Relaxed structures from a DFT study of interstitial H near the interface of h-BN on monolayer WSe2

They can include metastable forms and reference structures, such as a clean host or a free molecule. Learned potentials proposed many of the starting structures, and made any amorphous part.

A periodic cell (B84HN84Se32W16, charge +1), relaxed in r2SCAN+rVV10:
217
Lattice="13.1978 0 0 0 11.4296 0 0 0 16.7688" pbc="T T T"
Se 0.929 0.595 1.587
Se 4.232 0.593 1.584
Se 7.528 0.591 1.581
Se 10.828 0.593 1.584
Se 2.581 3.447 1.587
Se 9.178 3.449 1.583
Se 5.88 3.451 1.583
Se 12.477 3.451 1.588
Se 0.93 6.309 1.635
Se 4.231 6.307 1.587
Se 7.53 6.307 1.583
Se 10.825 6.307 1.587
Se 2.581 9.17 1.588
Se 5.879 9.163 1.584
Se 9.18 9.165 1.585
Se 12.477 9.168 1.588
W 4.232 2.498 3.249
W 7.529 2.496 3.247
W 10.829 2.498 3.25
W 5.881 5.356 3.249
W 9.178 5.354 3.249
W 7.53 8.211 3.248
W 5.881 11.069 3.248
W 9.179 11.071 3.248
W 0.931 2.5 3.253
W 2.596 5.346 3.259
W 12.464 5.348 3.261
W 0.931 8.232 3.261
W 4.229 8.212 3.252
W 10.829 8.212 3.253
W 2.583 11.073 3.25
W 12.477 11.071 3.251
Se 0.93 0.593 4.916
Se 4.234 0.593 4.914
Se 7.528 0.592 4.914
Se 10.826 0.593 4.915
Se 2.583 3.444 4.921
Se 9.177 3.448 4.914
Se 12.475 3.446 4.922
Se 5.881 3.451 4.914
Se 0.931 6.308 4.914
Se 4.236 6.307 4.921
Se 7.53 6.307 4.915
Se 10.82 6.308 4.922
Se 2.585 9.173 4.922
Se 5.881 9.165 4.914
Se 9.177 9.167 4.914
Se 12.474 9.17 4.922
B 6.963 1.182 8.346
N 8.377 1.455 8.349
B 8.848 2.816 8.348
B 6.491 3.631 8.347
N 7.905 3.904 8.347
B 4.135 4.448 8.348
B 10.733 4.448 8.349
N 5.549 4.721 8.348
B 9.79 9.346 8.35
N 4.605 9.619 8.35
B 7.434 10.163 8.342
N 8.848 10.436 8.345
N 6.491 11.251 8.343
B 2.721 0.367 8.363
B 9.32 0.367 8.36
N 4.135 0.638 8.383
N 10.733 0.638 8.384
B 0.364 1.182 8.353
N 1.778 1.455 8.355
B 4.606 1.998 8.363
B 11.205 1.998 8.366
N 6.02 2.27 8.35
N 12.619 2.27 8.358
B 2.25 2.816 8.354
N 3.664 3.087 8.355
N 10.263 3.087 8.353
B 13.09 3.631 8.355
N 1.306 3.904 8.358
N 12.148 4.721 8.356
B 1.777 5.265 8.369
B 8.376 5.265 8.36
N 3.191 5.536 8.354
N 9.79 5.536 8.35
B 6.021 6.081 8.362
B 12.619 6.081 8.371
N 0.835 6.353 8.397
N 7.434 6.353 8.383
B 3.664 6.897 8.355
B 10.262 6.897 8.354
N 5.078 7.17 8.355
N 11.677 7.17 8.361
B 1.307 7.713 8.373
B 7.905 7.713 8.364
N 2.721 7.985 8.362
N 9.32 7.985 8.355
B 5.549 8.53 8.35
B 12.148 8.53 8.357
N 0.365 8.802 8.361
N 6.964 8.802 8.35
B 3.192 9.347 8.352
N 11.204 9.619 8.353
B 0.835 10.163 8.35
N 2.249 10.436 8.351
B 5.077 10.98 8.358
B 11.675 10.98 8.363
N 13.09 11.251 8.35
N 2.718 0.37 11.614
N 9.317 0.371 11.614
B 4.133 0.642 11.609
B 10.73 0.642 11.611
N 0.361 1.186 11.616
N 6.96 1.187 11.612
B 1.775 1.458 11.612
B 8.374 1.459 11.61
N 4.603 2.003 11.613
N 11.202 2.003 11.617
B 6.018 2.275 11.609
B 12.615 2.274 11.615
N 2.247 2.819 11.622
N 8.846 2.82 11.614
B 3.662 3.091 11.614
B 10.259 3.091 11.614
N 6.489 3.636 11.613
N 13.088 3.636 11.631
B 1.304 3.906 11.627
B 7.903 3.908 11.61
N 4.132 4.453 11.623
N 10.731 4.452 11.624
B 5.548 4.725 11.613
B 12.144 4.723 11.629
N 8.375 5.269 11.615
B 3.192 5.541 11.628
B 9.788 5.541 11.617
N 6.018 6.085 11.616
B 0.833 6.357 11.636
B 7.432 6.358 11.611
N 3.661 6.902 11.632
N 10.26 6.902 11.625
B 5.077 7.174 11.616
B 11.672 7.175 11.63
N 7.903 7.718 11.615
B 2.72 7.991 11.629
B 9.316 7.991 11.615
N 5.546 8.534 11.616
N 12.145 8.534 11.633
B 0.36 8.808 11.629
B 6.961 8.807 11.611
N 3.189 9.351 11.623
N 9.788 9.351 11.618
B 4.605 9.623 11.613
B 11.201 9.624 11.617
N 0.832 10.167 11.624
N 7.432 10.167 11.614
B 2.247 10.44 11.615
B 8.845 10.44 11.612
N 5.075 10.984 11.612
N 11.674 10.983 11.618
B 6.489 11.256 11.609
B 13.087 11.256 11.614
N 1.775 5.269 11.65
N 12.617 6.085 11.652
N 1.304 7.718 11.651
N 4.136 0.64 14.844
N 7.43 6.354 14.849
B 2.726 0.371 14.856
B 9.319 0.367 14.876
N 10.734 0.64 14.852
B 0.366 1.187 14.869
B 6.964 1.182 14.888
N 1.78 1.456 14.862
N 8.378 1.455 14.887
B 4.612 1.996 14.861
B 11.202 1.999 14.864
N 6.021 2.27 14.88
N 12.62 2.276 14.874
B 2.259 2.806 14.862
B 8.844 2.814 14.881
N 3.666 3.087 14.864
N 10.261 3.087 14.872
B 6.493 3.629 14.88
B 13.086 3.627 14.883
N 1.308 3.903 14.877
N 7.904 3.904 14.882
B 4.147 4.439 14.869
B 10.716 4.444 14.872
N 5.55 4.72 14.876
N 12.142 4.722 14.884
B 1.817 5.221 14.913
B 8.368 5.263 14.866
N 3.194 5.535 14.881
N 9.785 5.537 14.873
B 6.02 6.08 14.866
B 12.557 6.073 14.917
B 3.671 6.9 14.883
B 10.244 6.898 14.869
N 5.074 7.171 14.879
N 11.671 7.172 14.879
B 7.899 7.714 14.867
B 1.326 7.774 14.912
N 2.722 7.991 14.877
N 9.315 7.987 14.873
B 5.55 8.534 14.88
B 12.141 8.54 14.884
N 0.365 8.809 14.877
N 6.961 8.803 14.883
B 9.786 9.348 14.884
B 3.2 9.362 14.867
N 4.606 9.622 14.875
N 11.205 9.62 14.883
B 0.838 10.181 14.867
B 7.434 10.164 14.891
N 2.25 10.44 14.867
N 8.848 10.436 14.891
B 5.081 10.983 14.869
B 11.675 10.984 14.868
N 6.492 11.252 14.891
N 13.09 11.257 14.871
N 0.834 6.356 15.153
H 0.843 6.353 16.219

A periodic cell (B84HN84Se32W16, net moment 1 μB), relaxed in r2SCAN+rVV10:
217
Lattice="13.1978 0 0 0 11.4296 0 0 0 16.7688" pbc="T T T"
H 2.335 4.205 0.471
Se 3.392 3.597 1.468
Se 1.82 0.684 1.58
Se 5.125 0.711 1.61
Se 8.417 0.694 1.609
Se 11.709 0.695 1.591
Se 0.141 3.55 1.586
Se 6.753 3.535 1.613
Se 10.055 3.552 1.598
Se 1.806 6.431 1.581
Se 5.131 6.413 1.58
Se 8.414 6.404 1.597
Se 11.71 6.41 1.588
Se 0.162 9.273 1.589
Se 3.467 9.273 1.591
Se 6.769 9.274 1.596
Se 10.062 9.265 1.595
W 1.816 2.605 3.225
W 0.167 5.458 3.247
W 3.463 5.459 3.223
W 5.156 2.575 3.325
W 8.42 2.601 3.275
W 11.708 2.597 3.261
W 6.761 5.448 3.259
W 10.069 5.456 3.261
W 1.814 8.323 3.255
W 5.117 8.313 3.253
W 8.416 8.312 3.26
W 11.716 8.313 3.256
W 0.168 11.178 3.252
W 3.472 11.18 3.256
W 6.768 11.167 3.272
W 10.07 11.167 3.264
Se 1.82 0.705 4.909
Se 8.423 0.687 4.934
Se 11.721 0.694 4.926
Se 0.176 3.548 4.909
Se 3.461 3.559 4.894
Se 10.073 3.557 4.933
Se 1.825 6.406 4.908
Se 5.106 6.403 4.91
Se 8.414 6.406 4.923
Se 11.723 6.407 4.921
Se 0.167 9.274 4.919
Se 3.464 9.267 4.917
Se 6.765 9.257 4.927
Se 10.066 9.259 4.926
Se 5.121 0.669 4.958
Se 6.785 3.557 4.959
N 2.934 5.504 8.347
N 2.462 7.954 8.348
B 2.462 0.334 8.362
B 9.061 0.334 8.374
N 3.876 0.606 8.363
N 10.475 0.606 8.367
B 0.106 1.15 8.357
B 6.705 1.15 8.37
N 1.519 1.423 8.372
N 8.118 1.423 8.389
B 4.348 1.966 8.368
B 10.946 1.967 8.371
N 5.762 2.239 8.361
N 12.361 2.239 8.353
B 1.991 2.783 8.374
B 8.59 2.783 8.393
N 3.405 3.054 8.38
N 10.004 3.054 8.395
B 6.234 3.6 8.367
B 12.833 3.6 8.356
N 1.049 3.872 8.365
N 7.648 3.872 8.385
B 3.877 4.415 8.359
B 10.475 4.415 8.37
N 5.291 4.688 8.355
N 11.889 4.688 8.354
B 1.52 5.232 8.353
B 8.119 5.232 8.37
N 9.533 5.504 8.361
B 5.761 6.049 8.365
B 12.36 6.049 8.361
N 0.576 6.321 8.354
N 7.175 6.321 8.366
B 3.405 6.865 8.354
B 10.004 6.865 8.364
N 4.819 7.138 8.374
N 11.418 7.138 8.377
B 1.048 7.681 8.361
B 7.647 7.681 8.373
N 9.061 7.954 8.361
B 5.291 8.498 8.383
B 11.89 8.498 8.382
N 0.106 8.769 8.384
N 6.705 8.769 8.394
B 2.934 9.314 8.357
B 9.533 9.314 8.367
N 4.349 9.587 8.373
N 10.948 9.587 8.376
B 0.577 10.13 8.363
B 7.176 10.13 8.375
N 1.991 10.403 8.352
N 8.59 10.403 8.365
B 4.819 10.947 8.366
B 11.418 10.947 8.364
N 6.234 11.219 8.365
N 12.833 11.219 8.354
N 2.458 0.339 11.626
N 9.057 0.339 11.642
B 3.872 0.611 11.629
B 10.471 0.611 11.638
N 0.101 1.155 11.627
N 6.7 1.155 11.638
B 1.515 1.427 11.623
B 8.114 1.428 11.64
N 4.344 1.972 11.627
N 10.942 1.972 11.635
B 5.758 2.244 11.632
B 12.356 2.244 11.628
N 1.987 2.788 11.62
N 8.586 2.788 11.639
B 3.401 3.06 11.621
B 10 3.06 11.636
N 6.229 3.605 11.632
N 12.828 3.605 11.623
B 1.044 3.877 11.619
B 7.643 3.877 11.636
N 3.872 4.421 11.621
N 10.471 4.421 11.634
B 5.286 4.693 11.627
B 11.885 4.693 11.627
N 1.515 5.237 11.617
N 8.114 5.237 11.637
B 2.929 5.51 11.619
B 9.528 5.51 11.636
N 5.758 6.054 11.63
N 12.356 6.054 11.627
B 0.573 6.326 11.622
B 7.172 6.326 11.635
N 3.401 6.87 11.622
N 10 6.87 11.637
B 4.815 7.143 11.627
B 11.414 7.142 11.632
N 1.044 7.687 11.624
N 7.643 7.686 11.639
B 2.458 7.959 11.624
B 9.057 7.959 11.639
N 5.286 8.503 11.633
N 11.885 8.503 11.633
B 0.101 8.775 11.629
B 6.7 8.775 11.637
N 2.929 9.319 11.627
N 9.528 9.319 11.641
B 4.344 9.591 11.631
B 10.942 9.591 11.637
N 0.573 10.136 11.629
N 7.172 10.136 11.641
B 1.987 10.408 11.627
B 8.586 10.408 11.642
N 4.815 10.952 11.633
N 11.414 10.952 11.636
B 6.229 11.224 11.637
B 12.828 11.224 11.631
B 1.987 2.786 14.846
N 3.401 3.058 14.849
N 1.044 3.875 14.846
B 2.458 0.337 14.893
B 9.057 0.337 14.915
N 3.872 0.609 14.901
N 10.471 0.609 14.914
B 0.102 1.153 14.896
B 6.701 1.154 14.915
N 1.515 1.427 14.87
N 8.114 1.427 14.903
B 4.344 1.969 14.887
B 10.942 1.97 14.902
N 5.758 2.242 14.909
N 12.357 2.242 14.901
B 8.586 2.786 14.896
N 10 3.058 14.886
B 6.23 3.603 14.902
B 12.828 3.603 14.882
N 7.644 3.875 14.901
B 3.874 4.419 14.86
B 10.471 4.418 14.902
N 5.287 4.691 14.891
N 11.885 4.691 14.899
B 1.515 5.236 14.86
B 8.115 5.236 14.912
N 2.93 5.508 14.864
N 9.529 5.507 14.919
B 5.758 6.053 14.892
B 12.356 6.052 14.889
N 0.572 6.324 14.879
N 7.171 6.324 14.909
B 3.402 6.87 14.88
B 10 6.869 14.913
N 4.815 7.141 14.877
N 11.414 7.141 14.89
B 1.044 7.685 14.884
B 7.643 7.685 14.908
N 2.458 7.957 14.896
N 9.057 7.957 14.923
B 5.287 8.502 14.885
B 11.886 8.501 14.887
N 0.102 8.773 14.877
N 6.701 8.773 14.888
B 2.931 9.318 14.901
B 9.529 9.318 14.919
N 4.345 9.59 14.894
N 10.944 9.59 14.903
B 0.573 10.133 14.899
B 7.172 10.133 14.913
N 1.987 10.406 14.907
N 8.586 10.406 14.925
B 4.816 10.95 14.909
B 11.414 10.95 14.912
N 6.23 11.222 14.921
N 12.829 11.222 14.912

A periodic cell (B84HN84Se32W16, charge -1), relaxed in r2SCAN+rVV10:
217
Lattice="13.1978 0 0 0 11.4296 0 0 0 16.7688" pbc="T T T"
H 2.212 2.397 0.449
Se 1.032 1.711 1.426
Se 7.534 1.647 1.589
Se 10.859 1.628 1.616
Se 4.234 1.655 1.57
Se 2.578 4.509 1.566
Se 5.885 4.512 1.58
Se 9.178 4.496 1.595
Se 12.462 4.506 1.584
Se 0.925 7.372 1.591
Se 4.222 7.367 1.583
Se 7.526 7.368 1.589
Se 10.826 7.371 1.59
Se 2.567 10.215 1.584
Se 5.875 10.226 1.586
Se 9.181 10.226 1.608
Se 12.471 10.257 1.613
W 2.55 0.727 3.21
W 0.936 3.518 3.209
W 4.225 3.558 3.232
W 5.872 6.415 3.248
W 4.227 9.272 3.247
W 5.882 0.699 3.259
W 9.172 0.703 3.272
W 12.466 0.687 3.341
W 10.824 3.537 3.261
W 7.522 3.55 3.254
W 2.577 6.414 3.255
W 9.175 6.411 3.252
W 12.477 6.412 3.251
W 0.909 9.274 3.26
W 7.52 9.27 3.257
W 10.826 9.262 3.27
Se 0.939 1.658 4.925
Se 4.206 1.651 4.896
Se 7.515 1.654 4.929
Se 2.562 4.49 4.896
Se 5.867 4.508 4.911
Se 9.171 4.504 4.916
Se 12.486 4.498 4.904
Se 10.823 7.349 4.922
Se 0.927 7.363 4.917
Se 4.221 7.369 4.914
Se 7.521 7.362 4.915
Se 2.574 10.237 4.901
Se 5.865 10.221 4.919
Se 9.17 10.218 4.926
Se 10.805 1.655 4.955
Se 12.466 10.195 4.955
N 1.301 3.602 8.35
N 4.6 9.317 8.348
B 2.715 0.064 8.369
B 9.315 0.064 8.382
N 4.13 0.336 8.356
N 10.728 0.336 8.372
B 0.359 0.881 8.365
B 6.958 0.881 8.364
N 1.774 1.153 8.37
N 8.373 1.153 8.376
B 4.6 1.698 8.35
B 11.199 1.698 8.361
N 6.015 1.97 8.355
N 12.613 1.97 8.359
B 2.244 2.514 8.352
B 8.843 2.514 8.361
N 3.658 2.787 8.356
N 10.257 2.787 8.37
B 6.486 3.331 8.362
B 13.085 3.331 8.362
N 7.9 3.602 8.355
B 4.129 4.147 8.367
B 10.729 4.147 8.377
N 5.543 4.419 8.387
N 12.142 4.419 8.391
B 1.773 4.963 8.351
B 8.372 4.963 8.36
N 3.187 5.236 8.363
N 9.786 5.236 8.376
B 6.015 5.779 8.37
B 12.614 5.779 8.371
N 0.83 6.051 8.357
N 7.429 6.051 8.363
B 3.658 6.596 8.356
B 10.258 6.596 8.367
N 5.073 6.868 8.365
N 11.672 6.868 8.373
B 1.301 7.412 8.351
B 7.9 7.412 8.358
N 2.715 7.685 8.352
N 9.314 7.685 8.364
B 5.543 8.229 8.353
B 12.143 8.229 8.36
N 0.358 8.502 8.363
N 6.957 8.502 8.363
B 3.186 9.046 8.358
B 9.785 9.046 8.373
N 11.199 9.317 8.362
B 0.83 9.862 8.374
B 7.429 9.862 8.378
N 2.244 10.133 8.388
N 8.842 10.133 8.402
B 5.073 10.678 8.354
B 11.672 10.678 8.365
N 6.487 10.951 8.373
N 13.086 10.951 8.377
N 2.712 0.068 11.616
N 9.311 0.068 11.634
B 4.126 0.34 11.618
B 10.725 0.34 11.631
N 0.355 0.885 11.618
N 6.954 0.884 11.628
B 1.77 1.157 11.615
B 8.368 1.157 11.632
N 4.598 1.701 11.616
N 11.196 1.701 11.627
B 6.012 1.973 11.623
B 12.611 1.973 11.621
N 2.241 2.517 11.61
N 8.84 2.517 11.631
B 3.655 2.789 11.614
B 10.254 2.789 11.629
N 6.483 3.334 11.624
N 13.082 3.334 11.618
B 1.298 3.606 11.615
B 7.897 3.606 11.63
N 4.126 4.15 11.615
N 10.725 4.15 11.629
B 5.54 4.422 11.622
B 12.139 4.422 11.624
N 1.77 4.967 11.615
N 8.368 4.966 11.632
B 3.184 5.239 11.617
B 9.783 5.239 11.632
N 6.012 5.783 11.626
N 12.611 5.783 11.625
B 0.827 6.055 11.621
B 7.426 6.055 11.632
N 3.655 6.599 11.62
N 10.254 6.599 11.634
B 5.069 6.871 11.625
B 11.668 6.871 11.631
N 1.298 7.416 11.622
N 7.897 7.416 11.635
B 2.712 7.688 11.622
B 9.311 7.688 11.636
N 5.54 8.232 11.628
N 12.139 8.232 11.631
B 0.356 8.504 11.626
B 6.955 8.504 11.633
N 3.184 9.048 11.622
N 9.783 9.048 11.637
B 4.598 9.321 11.624
B 11.197 9.321 11.633
N 0.827 9.865 11.623
N 7.426 9.865 11.634
B 2.241 10.137 11.62
B 8.84 10.137 11.635
N 5.069 10.681 11.623
N 11.668 10.681 11.63
B 6.483 10.953 11.629
B 13.082 10.954 11.624
N 1.77 1.149 14.832
N 3.659 2.785 14.837
B 2.712 0.062 14.853
B 9.313 0.062 14.895
N 4.127 0.334 14.874
N 10.727 0.334 14.899
B 0.358 0.879 14.86
B 6.956 0.88 14.894
N 8.371 1.151 14.895
B 4.598 1.696 14.869
B 11.198 1.696 14.896
N 6.013 1.968 14.885
N 12.611 1.968 14.871
B 2.243 2.511 14.869
B 8.842 2.512 14.909
N 10.255 2.785 14.899
B 6.484 3.329 14.886
B 13.083 3.329 14.86
N 1.298 3.601 14.851
N 7.898 3.6 14.91
B 4.128 4.144 14.851
B 10.727 4.145 14.884
N 5.542 4.417 14.853
N 12.14 4.417 14.851
B 1.771 4.96 14.869
B 8.37 4.961 14.91
N 3.186 5.234 14.862
N 9.784 5.234 14.895
B 6.013 5.777 14.885
B 12.612 5.777 14.877
N 0.828 6.049 14.882
N 7.427 6.049 14.906
B 3.656 6.593 14.887
B 10.256 6.594 14.906
N 5.071 6.865 14.889
N 11.67 6.866 14.894
B 1.299 7.41 14.897
B 7.898 7.41 14.915
N 2.713 7.682 14.896
N 9.312 7.683 14.915
B 5.541 8.227 14.908
B 12.141 8.227 14.908
N 0.356 8.499 14.895
N 6.955 8.5 14.908
B 3.184 9.043 14.889
B 9.783 9.043 14.908
N 4.598 9.315 14.906
N 11.197 9.315 14.914
B 0.828 9.86 14.873
B 7.427 9.86 14.896
N 2.241 10.131 14.85
N 8.841 10.131 14.881
B 5.07 10.677 14.896
B 11.67 10.676 14.9
N 6.485 10.949 14.889
N 13.083 10.948 14.869

A periodic cell (B84HN84Se32W16, charge -1), relaxed in r2SCAN+rVV10:
217
Lattice="13.1978 0 0 0 11.4296 0 0 0 16.7688" pbc="T T T"
H 1.493 4.973 0.449
Se 0.312 4.291 1.428
Se 1.848 1.367 1.586
Se 5.156 1.378 1.587
Se 8.461 1.378 1.609
Se 11.751 1.409 1.615
Se 3.515 4.237 1.571
Se 6.815 4.229 1.59
Se 10.14 4.209 1.617
Se 1.859 7.09 1.567
Se 5.165 7.093 1.581
Se 8.459 7.077 1.596
Se 11.743 7.088 1.585
Se 3.503 9.949 1.584
Se 6.807 9.949 1.59
Se 0.206 9.954 1.592
Se 10.107 9.953 1.591
W 3.508 0.424 3.248
W 1.831 3.309 3.212
W 0.217 6.099 3.21
W 3.506 6.139 3.234
W 5.153 8.997 3.249
W 0.19 0.426 3.262
W 6.8 0.422 3.259
W 10.106 0.414 3.272
W 5.163 3.281 3.26
W 8.452 3.284 3.273
W 11.747 3.269 3.343
W 6.802 6.132 3.255
W 10.105 6.118 3.263
W 1.858 8.995 3.256
W 8.456 8.992 3.254
W 11.758 8.994 3.252
Se 1.855 1.389 4.902
Se 5.146 1.373 4.92
Se 8.45 1.37 4.927
Se 0.22 4.24 4.927
Se 3.487 4.232 4.897
Se 6.795 4.236 4.93
Se 1.842 7.071 4.897
Se 5.148 7.09 4.912
Se 8.452 7.085 4.917
Se 11.767 7.08 4.905
Se 0.208 9.944 4.918
Se 6.802 9.943 4.916
Se 10.104 9.93 4.923
Se 3.502 9.951 4.915
Se 11.747 1.346 4.957
Se 10.085 4.236 4.957
N 3.865 0.407 8.349
B 2.451 0.135 8.358
B 9.05 0.135 8.373
N 10.464 0.407 8.363
B 0.095 0.952 8.377
B 6.694 0.952 8.38
N 1.508 1.223 8.388
N 8.107 1.223 8.402
B 4.338 1.768 8.355
B 10.937 1.768 8.367
N 5.752 2.041 8.376
N 12.351 2.041 8.381
B 1.98 2.583 8.369
B 8.579 2.583 8.382
N 3.394 2.855 8.356
N 9.993 2.855 8.372
B 6.223 3.401 8.366
B 12.822 3.401 8.367
N 1.039 3.672 8.371
N 7.638 3.672 8.376
B 3.865 4.217 8.351
B 10.464 4.217 8.363
N 5.28 4.489 8.356
N 11.879 4.489 8.36
B 1.509 5.033 8.353
B 8.108 5.033 8.363
N 2.923 5.306 8.359
N 9.522 5.306 8.373
B 5.751 5.85 8.363
B 12.35 5.85 8.363
N 0.566 6.121 8.351
N 7.165 6.122 8.355
B 3.394 6.666 8.369
B 9.994 6.666 8.38
N 4.808 6.938 8.388
N 11.407 6.938 8.392
B 1.038 7.482 8.352
B 7.637 7.482 8.361
N 2.452 7.755 8.367
N 9.051 7.755 8.379
B 5.28 8.298 8.37
B 11.879 8.298 8.371
N 0.095 8.57 8.357
N 6.694 8.57 8.362
B 2.923 9.115 8.357
B 9.523 9.115 8.369
N 4.338 9.387 8.365
N 10.937 9.387 8.373
B 0.566 9.931 8.352
B 7.165 9.932 8.359
N 1.98 10.204 8.353
N 8.579 10.204 8.364
B 4.809 10.748 8.354
B 11.408 10.748 8.361
N 6.222 11.021 8.366
N 12.821 11.021 8.365
N 2.449 0.139 11.623
N 9.048 0.138 11.638
B 3.863 0.411 11.626
B 10.462 0.411 11.635
N 0.092 0.955 11.625
N 6.691 0.955 11.635
B 1.506 1.227 11.622
B 8.105 1.227 11.637
N 4.335 1.771 11.625
N 10.933 1.771 11.632
B 5.748 2.043 11.63
B 12.348 2.044 11.626
N 1.978 2.588 11.617
N 8.577 2.588 11.635
B 3.392 2.86 11.619
B 9.991 2.86 11.632
N 6.22 3.404 11.629
N 12.819 3.404 11.62
B 1.035 3.677 11.617
B 7.634 3.676 11.633
N 3.863 4.22 11.617
N 10.462 4.221 11.629
B 5.277 4.493 11.623
B 11.876 4.493 11.623
N 1.506 5.037 11.611
N 8.105 5.037 11.632
B 2.92 5.309 11.615
B 9.519 5.309 11.63
N 5.749 5.853 11.625
N 12.347 5.853 11.619
B 0.564 6.125 11.616
B 7.162 6.125 11.63
N 3.392 6.67 11.616
N 9.991 6.67 11.63
B 4.806 6.942 11.622
B 11.405 6.942 11.625
N 1.035 7.486 11.616
N 7.634 7.486 11.633
B 2.449 7.758 11.617
B 9.048 7.758 11.633
N 5.277 8.303 11.627
N 11.876 8.303 11.626
B 0.092 8.575 11.622
B 6.691 8.575 11.632
N 2.921 9.119 11.621
N 9.519 9.119 11.635
B 4.334 9.391 11.626
B 10.934 9.391 11.632
N 0.564 9.935 11.624
N 7.163 9.935 11.636
B 1.978 10.208 11.623
B 8.577 10.207 11.637
N 4.806 10.752 11.629
N 11.405 10.752 11.632
B 6.22 11.024 11.634
B 12.819 11.024 11.627
N 1.037 3.671 14.839
N 2.925 5.306 14.835
B 3.394 6.665 14.849
B 2.45 0.135 14.892
B 9.05 0.135 14.91
N 3.865 0.407 14.907
N 10.464 0.407 14.916
B 0.094 0.952 14.875
B 6.693 0.952 14.895
N 1.508 1.223 14.854
N 8.107 1.223 14.883
B 4.336 1.769 14.897
B 10.936 1.768 14.903
N 5.751 2.041 14.887
N 12.349 2.04 14.87
B 1.979 2.584 14.858
B 8.579 2.584 14.898
N 3.394 2.856 14.877
N 9.993 2.856 14.902
B 6.223 3.401 14.894
B 12.822 3.4 14.864
N 7.637 3.672 14.896
B 3.865 4.218 14.869
B 10.465 4.217 14.898
N 5.28 4.489 14.885
N 11.878 4.489 14.872
B 1.51 5.033 14.87
B 8.108 5.033 14.91
N 9.521 5.306 14.899
B 5.75 5.85 14.887
B 12.35 5.851 14.86
N 0.564 6.123 14.85
N 7.165 6.122 14.911
B 9.993 6.667 14.884
N 4.808 6.938 14.854
N 11.406 6.939 14.852
B 1.037 7.482 14.868
B 7.637 7.483 14.91
N 2.452 7.755 14.86
N 9.051 7.756 14.894
B 5.279 8.298 14.887
B 11.878 8.298 14.879
N 0.094 8.571 14.883
N 6.694 8.571 14.908
B 2.923 9.115 14.887
B 9.522 9.116 14.906
N 4.337 9.387 14.89
N 10.936 9.387 14.895
B 0.565 9.932 14.898
B 7.164 9.932 14.916
N 1.98 10.204 14.897
N 8.578 10.204 14.916
B 4.808 10.748 14.909
B 11.407 10.748 14.909
N 6.221 11.021 14.907
N 12.82 11.021 14.895
